Formula	Space group	System	Functional	Remark	E_f [eV]
monoclinic MoSn3S4Te4	Cm	neutral Mo on the Sn site (3-fold site), 24-atom host supercell, chemical potentials taken from the elemental phases	r2SCAN+SOC	doubtful: it includes the strain energy of another functional's geometry	-0.67
LaRuIrP2	P4/nmm	neutral La interstitial, 30-atom cell, from the pure elements	HSE06	doubtful: it includes the strain energy of another functional's geometry	6.27
triclinic Sc3Si5	P1	neutral vacant Si site (8-fold site), 32-site supercell, μ_Si at the Si-rich limit	MACE-MPA-0 (machine-learned potential)	-	0.82
trigonal InGaSeTe	P3m1	neutral vacant Se site (site 2 of 3), 36-atom host supercell, chemical potentials taken from the elemental phases	rVV10	-	2.48
triclinic RbCrI3	P-1	neutral vacant Cr site (site 2 of 2), 30-atom host supercell, chemical potentials taken from the elemental phases	r2SCAN	doubtful: it includes the strain energy of another functional's geometry	0.23
trigonal InGa5AsSb5	P3m1	neutral vacant Sb site (site 5 of 5), 36-atom host supercell, chemical potentials taken from the elemental phases	PBEsol	doubtful: this method may have relaxed the cell to another structure than the given one	1.28
Ba2Pd3In	R-3m	neutral Pd vacancy, 24-atom cell, from the pure elements	LDA	doubtful: it includes the strain energy of another functional's geometry	1.28
Hf2SnSe6	-	neutral Hf-on-Sn antisite in a sheet, 36-atom cell, from the pure elements	HSE06	-	-3.89
rhombohedral Ga6AlAs6Sb	R3m	neutral Ga on the As site (site 1 of 6), 42-atom host supercell, chemical potentials taken from the elemental phases	OFR2	doubtful: it includes the strain energy of another functional's geometry	1.73
orthorhombic CaSn2S4	Ama2	neutral vacant S site (2-fold site), 28-atom host supercell, chemical potentials taken from the elemental phases	PET-OMat-S+D3(BJ) (machine-learned potential)	-	0.75
BaRhO6I	P312	neutral He interstitial, 27-atom cell, from the pure elements	HSE06	doubtful: it includes the strain energy of another functional's geometry	0.26
cubic SrCaGa4	F-43m	neutral vacant Sr site, 48-atom host supercell, chemical potentials taken from the elemental phases	HSE06	doubtful: it includes the strain energy of another functional's geometry	1.49
rhombohedral ScBiO3	R-3	neutral vacant Sc site, 30-atom host supercell, chemical potentials taken from the elemental phases	PBEsol	-	9.93
trigonal Nb3V4Sn2	P-3m1	neutral Sn on the Nb site (next to 6 Sn and 8 V), 36-atom host supercell, chemical potentials taken from the elemental phases	r2SCAN	doubtful: a missing or small moment may come from starting with too little spin, or none	0.28
monoclinic InGa4AsSb4	Cm	neutral Cu interstitial, 30-atom host supercell, chemical potentials taken from the elemental phases	MACE-MPA-0 (machine-learned potential)	-	1.06
trigonal Cd4S3Se	P3m1	neutral vacant Cd site (site 3 of 4), 32-atom host supercell, chemical potentials taken from the elemental phases	LDA	doubtful: it includes the strain energy of another functional's geometry	4.01
trigonal NbWSi3C5	P3m1	neutral C on the Si site (site 2 of 3), 40-atom host supercell, chemical potentials taken from the elemental phases	HSE06	doubtful: it includes the strain energy of another functional's geometry	4.70
monoclinic GaAlB2P4	Cm	neutral vacant B site (site 1 of 2), 32-atom host supercell, chemical potentials taken from the elemental phases	r2SCAN	-	3.37
orthorhombic Ru3CuAl4	Pmmm	neutral vacant Ru site (14-fold site), 32-atom host supercell, chemical potentials taken from the elemental phases	optPBE-vdW	doubtful: it includes the strain energy of another functional's geometry	1.60
tetragonal Fe13Co3	P4/mmm	neutral vacant Co site (site 3 of 3), 32-site supercell, μ_Co at the Co-rich limit	PBEsol	-	2.37
cubic Sc5CuS8	F-43m	neutral vacant Sc site (6-fold site), 28-atom host supercell, chemical potentials taken from the elemental phases	HSE06	doubtful: it includes the strain energy of another functional's geometry	9.15
monoclinic ZrAsS	C2/m	neutral vacant Zr site, 30-atom host supercell, chemical potentials taken from the elemental phases	PBEsol	-	6.08
hexagonal Ni7Cu2	P-62m	neutral Ni on the Cu site, 27-site supercell, μ_Cu at the Cu-rich limit	r2SCAN	-	-0.13
trigonal Cd3ZnS3Te	P3m1	neutral Zn on the Te site, 32-atom host supercell, chemical potentials taken from the elemental phases	PBEsol	-	2.07
tetragonal InGa2AlSb4	I-42m	neutral vacant Sb site, 32-atom host supercell, chemical potentials taken from the elemental phases	PBEsol	-	2.50
triclinic In3Ga5P2As6	P1	neutral As on the P site (site 1 of 2), 32-atom host supercell, chemical potentials taken from the elemental phases	PBEsol	-	0.13
InGa2Te3	-	neutral vacant Te site (site 2 of 6) in a sheet, 36-atom host supercell, chemical potentials taken from the elemental phases	r2SCAN	-	2.55
monoclinic LiLa2RuO6	P21/c	neutral vacant La site, 40-atom host supercell, chemical potentials taken from the elemental phases	r2SCAN+D3(BJ)	not the ground state; doubtful: it includes the strain energy of another functional's geometry	12.00
orthorhombic YCu2Zn	Pnma	neutral vacant Cu site (9-fold site), 32-atom host supercell, chemical potentials taken from the elemental phases	HSE06	doubtful: it includes the strain energy of another functional's geometry	0.61
triclinic SnZnO2	P-1	neutral vacant Sn site (4-fold site), 32-atom host supercell, chemical potentials taken from the elemental phases	BEEF-vdW	doubtful: it includes the strain energy of another functional's geometry	1.89
tetragonal Pd2AuSn	P4/mmm	neutral vacant Sn site, 32-atom host supercell, chemical potentials taken from the elemental phases	PET-OMat-S (machine-learned potential)	-	1.10
tetragonal LaAgOSe	P4/nmm	neutral vacant Ag site, 32-atom host supercell, chemical potentials taken from the elemental phases	PET-OMat-S (machine-learned potential)	-	0.16